InGaZnO4 (amorphous, low density, 5.24 g/cm³), O atom (bonded to 1 Ga and 2 Zn; to 2 Ga and 2 Zn without the defect; 1.71 Å from the defect) at an O vacancy (charge 0; the missing O was bonded to 1 Ga and 2 Zn; nearest metals Ga at 1.6 Å, Zn at 1.7 Å, Zn at 2.1 Å, Zn at 2.9 Å and Ga at 3.0 Å) by r2SCAN meta-GGA (remark: not checked against measurements; a learned potential made the glass; includes a lasting rearrangement of the glass; with the core hole its sign may differ) -> O 1s binding energy shift in the initial-state approximation, relative to the O mean in the pristine film -0.24 eV, initial-state ΔBE(O 1s) vs. the same atom without the defect 0.13 eV
α-cristobalite SiO2(101) with 4.9 single silanols per nm², O atom (in a molecule with no bond to the surface; bonded to H and O; accepting an H bond from O, donating an H bond to O) of intact adsorbed H2O2, coverage 0.61 per nm² by PBEsol ΔSCF on r2SCAN+rVV10 geometries (remark: not checked against measurements; less sure, as electrons probably drifted into a level that the hole pulls down) -> ΔBE(O 1s) vs. O bonded to H and O in H2O2(g) -0.62 eV
4H-SiC, point defect Ru_{Si}, 4H phase, neutral defect on the Si h site by r2SCAN meta-GGA -> distance between Ru and its 3 nearest C neighbours 1.99 Å, Ru–C bond-stretching stiffness for each of the 3 C atoms closest to Ru 10.9 eV/Å², 4th shortest Ru–C interatomic distance 2.01 Å, Ru–C stretching force constant for the 4th nearest C atom 11.4 eV/Å²
gas-phase dissociation Ni(MeCp) → Ni + MeCp by ωB97M-V//ωB97X-D3(BJ) (remark: not checked against measurements; unsure, as CCSD(T) disagrees) -> bond dissociation energy (BDE) at 0 K 2.79 eV
reaction NH3* + Br* → NH2* + HBr* on Si-terminated ZrSi2(021) (axes c < a < b) by r2SCAN+rVV10//rev-vdW-DF2 (remark: not checked against measurements) -> reaction energy relative to isolated adsorbed species, without coadsorbate interactions 1.01 eV
gaseous Pt(CO)3(NMe3) by PBE0-D3(BJ) -> permanent electric dipole moment 4.21 D, orbital energy of the HOMO -6.53 eV, calculated HOMO/LUMO gap, ΔE_H-L 4.75 eV, zero-point vibrational correction 383.1 kJ mol⁻¹, entropy at 298 K and standard pressure 504 J/(mol K), harmonic wavenumber of the strongest infrared band 2098 cm-1
second transition state in the aqueous cleavage of the Sn-O bond of Sn(OH)3-OSi(OH)3 (a cluster model of a silicate of Sn) by H2O2 (keeping its O-O bond), 3 further explicit waters, etchant at 1 mol/L, a path on which the metal first binds the new group; at this point: 2 H transfers by B3LYP-D4/C-PCM -> Sn(central)–O(leaving) bond length 2.154 Å, imaginary frequency (absolute value) 448 cm-1
amorphous mixed oxide of indium, gallium and zinc in the atomic proportions 1:1:4, O atom (bonded to 1 In and 3 Zn; 2.83 Å from the defect) at an O vacancy (charge 0; the missing O was bonded to 1 In and 3 Zn; nearest metals Zn at 1.5 Å, Zn at 1.7 Å, In at 1.9 Å, Zn at 2.5 Å and Zn at 3.6 Å) by LAK on r2SCAN geometries (remark: such values missed their lab check; a learned potential made the glass) -> ¹⁷O quadrupolar coupling constant C_Q 0.47 MHz
gaseous SiH3(nBu), name: butylsilane by CCSD(T)//ωB97X-D3(BJ) (remark: not checked against measurements) -> vertical ionization energy 10.60 eV, adiabatic ionisation potential (AIP) 9.59 eV
B2 NiAl in No. 221, point defect Ti_{Ni} by RPBE (remark: not checked against measurements) -> one third of the trace of the isotropic elastic dipole tensor, Tr(P)/3 (positive if the defect expands the lattice) 9.2 eV
sinoite (Si2N2O), N_{O}–H_{i} center, charge -1, spin 1/2, about Cs symmetry, nucleus: H with 1 N at 1.03 Å, part of the defect, 2.42 Å from the atom with the most spin by DD-PBE0 on HSE06 geometries (remark: this charge is never the stable one) -> isotropic component of the ¹H hyperfine tensor 154 MHz, ¹H anisotropic hyperfine constant b (A∥ = a + 2b) 0.92 MHz, local spin population from Voronoi analysis 0.084 electrons
a-Al2O3 with an OH site density of 7.2 sites/nm², isopropoxodimethylaluminium adsorbed on a full inhibitor layer of acetylacetone (enol) (bound by Hacac + OH* → C5H7O2* + H2O; 3.6 per nm²), A = 1.11 nm² per cell by optB88-vdW//r2SCAN+rVV10 (remark: not checked against measurements; one patch of a glass that a learned potential made; the slab has a lower form) -> adsorption energy of the intact molecule, negative when bound -1.74 eV
OH-covered monoclinic HfO2(-111) (2.3 terminal OH nm⁻², 2.3 bridging OH nm⁻²), band of the rock of CH3 bonded to Si (the lower in wavenumber of 2 such; one mode per cell) at the reacting site after the step O-H* + SiMe2(NMe2)2 → O-SiMe2(NMe2)* + HNMe2, in-plane cell area of 1.3 nm² by DFT (PBEsol) (remark: such values missed their lab check in r2SCAN+rVV10; the product may have lower forms) -> ω_harm 698 cm-1
pristine molybdenum (110) substrate, surface Mo atom (bonded to 2 H and 10 Mo; level with the adsorbate-free surface's top heavy atom) beside the adsorbed product of the step H2 → H* + H* (H2 dissociates at a bond to H), surface coverage 0.89 nm⁻² by PBEsol ΔSCF on r2SCAN+rVV10 geometries (remark: the product may have lower forms) -> Mo 3d5/2 core-level binding energy (CLBE, Fermi-level reference, aligned to one measured peak) 227.77 eV, Mo 3d5/2 BE shift from the substrate signal -0.12 eV
bare C54-phase TiSi2(001), reaction Hf(NMe2)4 → C8H23HfN4* + H* (by C-H scission; Hf(NMe2)4 = tetrakis(dimethylamido)hafnium) at a full inhibitor layer of 3-hexyne (bound by hexyne → C6H9* + H*; 2.6 per nm²), lateral cell area 1.57 nm², under 10 Pa of gas by transition-state theory on optB88-vdW//r2SCAN+rVV10 (remark: not checked against measurements; a product has no bond to the surface, and might desorb; the slab has a lower form; with estimated vibrations) -> lg(k_rev/s⁻¹), T = 250 °C 8.8
amorphous Si3N4 with 4.3 NH2 and 4.3 NH per nm², reaction Mo(CO)6 → Mo(CO)5* + CO at a full inhibitor layer of butyltrihydroxysilane (bound by Si(nBu)(OH)3 + NH2* → SiC4H11O3* + NH3; 3.4 per nm²), 1.16 nm² cell, gas at 10 Pa by transition-state theory on optB88-vdW//r2SCAN+rVV10 (remark: not checked against measurements; from a constrained structure, not a true saddle; its edge-sharing tetrahedra may be unusually reactive; one patch of a glass that a learned potential made; the final products' energy is unknown; the slab has a lower form; with estimated vibrations) -> lg(r_net / s⁻¹) per site, competing pathways excluded, T = 150 °C -44.6, lg(r_net / s⁻¹) per site, competing pathways excluded, T = 250 °C -36.2, lg(r_net / s⁻¹) per site, competing pathways excluded, T = 350 °C -30.4
isolated slab with 6 metal-atom layers built from bulk ferroelectric Pca21 ZrO2 in the (010) orientation, polar axis along c, 2 O per surface replaced by 2 F each, per 27 Å² cell by one-shot HSE06 on r2SCAN+rVV10 orbitals and geometries (remark: this method missed its lab check; it may have no barrier to the lower form; only metastable; the k-mesh can miss a band edge) -> bulk-referenced ionization potential on the side with the higher vacuum level 10.49 eV, ionisation energy from the bulk band edge (face with the lower vacuum level) 8.68 eV
the reaction NH2N* → NH2* + N* on Ru(0001) by RPBE//rev-vdW-DF2 (remark: not checked against measurements) -> reaction energy relative to isolated adsorbed species, without coadsorbate interactions -1.56 eV
Ru(NH3)5(H2O)²⁺ (aq), octahedral coordination, spin singlet by ωB97M-V/SMD//B3LYP-D4 with 12 explicit outer waters -> intrinsic atomic orbital charge summed over the explicit outer waters 0.23 e
unpassivated, adsorbate-free Si(001) surface, 2×1, reaction Si2Cl6(g) → SiCl3* + SiCl3* (dissociative adsorption; the two halves go to the two atoms of one dimer) at whichever two nearby dimer atoms give the lowest path (bare Si and bare Si), A = 2.36 nm² per surface cell by r2SCAN+rVV10 -> Si–Si interatomic distance in the product geometry, shorter of the two new bonds 2.33 Å, d_Si–Si in the final state (FS), longer of two bonds formed 2.34 Å
gas-phase reaction Sn(OEt)2 → Sn(OEt) + OEt by ωB97M-V//PBE0-D3(BJ) (remark: not checked against measurements) -> ΔH_diss(298 K) of the bond 337.8 kJ mol⁻¹, Gibbs free energy change of the reaction at 298 K and 1 bar 282 kJ mol⁻¹, Gibbs free energy change of the reaction at 500 K and 1 bar 241 kJ mol⁻¹, Gibbs free energy change of the reaction at 700 K and 1 bar 201 kJ mol⁻¹
the reaction Zn(acac)* → Zn* + acac* on Ir(111), acac: acetylacetonate by rev-vdW-DF2 -> TS Zn···O distance (bond cleavage) 2.50 Å, absolute value of the transition-state imaginary frequency, frozen slab 48 cm-1, net Bader charge on the adsorbate in the activated complex 0.05 e, zero-point energy contribution to the forward activation barrier -0.02 eV
PtSi in No. 62, freestanding NW (wire axis ∥ [010], D = 1.03 nm), 20 atoms per unit cell, composition Pt10Si10 by PBEsol on rescaled r2SCAN geometries -> Fermi-level DOS per atom 0.426 states/(eV atom)
CuAl2 in No. 140, (211)-oriented surface, outer planes as cut: Cu/Al/Al/Al at depths of 0.0/0.2/0.5/0.7 Å, axes: 6.0 × 6.0 × 4.9 Å by rev-vdW-DF2 (remark: not checked against measurements) -> E_surf 1.28 J m⁻²
an N vacancy near the interface of Si4O5N2 on Si(001), 0.4 Å into the amorphous Si4O5N2 from interface 1, at a site bonded to 3 Si, Fermi level at the VBM of Si, against N2 molecules by r2SCAN meta-GGA (remark: one site in one model; the defect moves or rebonds away from this site; not checked against measurements) -> formation energy of the defect with charge q = +1 3.28 eV
bixbyite In2O3 in Ia-3, Si on In's site, S6-symmetric In site, charge +1, no free-carrier scattering, 1e20 defects/cm³ by PBEsol (partly with r2SCAN force constants) + T-matrix and Boltzmann transport (remark: the same calculation in r2SCAN missed its lab check on dopants that give free carriers; the defect's scattering is probably a little low) -> relative decrease in lattice thermal conductivity κ_L at 300 K 8.1 %, additional thermal resistivity at 300 K 6.9 m K/kW
the reaction TiH(N(CH3)2)2Cl* + H* → Ti(N(CH3)2)2Cl* + H2* on Al-terminated γ-TiAl(110) by harmonic transition-state theory on rev-vdW-DF2 (remark: this method missed its lab check on barriers; the saddle is only one stage's, and another may be higher; DFT didn't follow the whole path) -> log₁₀(k_1/s⁻¹), forward step, per site with θ = 1 for each adsorbed reactant, T = 200 °C -2.4, log₁₀(k_1/s⁻¹), forward step, per site with θ = 1 for each adsorbed reactant, T = 300 °C 0.2, log₁₀(k_1/s⁻¹), forward step, per site with θ = 1 for each adsorbed reactant, T = 400 °C 2.0, log10 of the reverse reaction rate per site in s⁻¹ at unit coverages and 300 °C 5.3
loss of one F atom from adsorbed SiF(CH3)2 to the W(110) surface, leaving Si(CH3)2* and F* by r2SCAN+rVV10//rev-vdW-DF2 (remark: not checked against measurements) -> reaction energy relative to isolated adsorbed species, without coadsorbate interactions 0.06 eV
reaction C2H4* → 2 CH2* on Si-terminated hexagonal MoSi2(10-11) by harmonic transition-state theory on rev-vdW-DF2 (remark: this method missed its lab check on barriers; a much lower path may exist) -> decadic logarithm of the forward rate coefficient in s⁻¹ at 200 °C -2.5, decadic logarithm of the forward rate coefficient in s⁻¹ at 300 °C 0.2, decadic logarithm of the forward rate coefficient in s⁻¹ at 400 °C 2.1, log10 of the reverse reaction rate per site in s⁻¹ at unit coverages and 300 °C -1.5, base-10 logarithm of the reactive sticking coefficient at 300 °C -4.7
RuAl in No. 221, point defect O_{i}, ground-state configuration, O adjacent to 2 Al and 4 Ru, O2 gas as the O reservoir by RPBE on rescaled r2SCAN geometries (remark: not checked against measurements) -> energy of solution ΔE_sol (ZPE not included) -0.28 eV, heat of solution with the ZPE correction calculated in r2SCAN -0.23 eV
wurtzite GaN alloyed with Li and Nb at 8.33% and 8.33% of the cation sites, respectively, zero external stress, random alloy modelled by one Ga40Li4Nb4N48 SQS, no domain walls by DFT (PBEsol) (remark: the same calculation in r2SCAN+rVV10 missed its lab check) -> d33 piezoelectric coefficient 4.3 pm/V, d31 piezoelectric coefficient -2.1 pm/V, d15 piezoelectric coefficient -2.9 pm/V, thin-film piezoelectric coefficient d33,f along c, substrate-clamped 3.01 pm/V
O vacancy with extra H and F, near the a-Al2O3/a-InGaZnO4 interface, in the amorphous Al2O3, 1.2 Å away from interface 1 by HSE06 hybrid DFT (remark: one site in one model; includes a wider rearrangement of the stack; a lower structure may be missing; not checked against measurements) -> binding energy (positive if bound) relative to a free H atom and a free F atom (charge +2 before and after) 7.03 eV, binding energy (positive if bound) relative to a free H atom and a free F atom (Fermi level at the VBM of amorphous InGaZnO4) 7.03 eV, binding energy (positive if bound) relative to a free H atom and a free F atom (Fermi level at mid-gap of amorphous InGaZnO4) 7.03 eV, binding energy (positive if bound) relative to a free H atom and a free F atom (Fermi level at the CBM of amorphous InGaZnO4) 7.03 eV